Computed values

We ran HSE06 on BeZn3Se4 [I-42m] and found that its energy of formation is -0.9 eV/atom. We ran PBEsol on Bi2AsSe2 [C2/m] and found that its energy of formation is -0.2 eV/atom. We ran r2SCAN+rVV10 on Sn2NiRuTa2 [I-42d] and found that its energy of formation is -0.3 eV/atom. We ran HSE06+D3(BJ) on Ti3S2Se4 [P-3m1] and found that its energy of formation is -1.4 eV/atom. We ran PET-OMAD-S (machine-learned potential) on Be4HgSe4Te [Imm2] and found that its energy of formation is -0.6 eV/atom. We ran r2SCAN on Sn4Pb2SeTe5 [P3m1] and found that its energy of formation is -0.4 eV/atom. When WAl2 [Cmcm] is calculated with LAK (remark: doubtful: it includes the strain energy of another functional's geometry), the energy of formation is -0.1 eV/atom. We ran r2SCAN+SOC on AlCuHf [Immm] (remark: doubtful: it includes the strain energy of another functional's geometry) and found that its energy of formation is -0.3 eV/atom.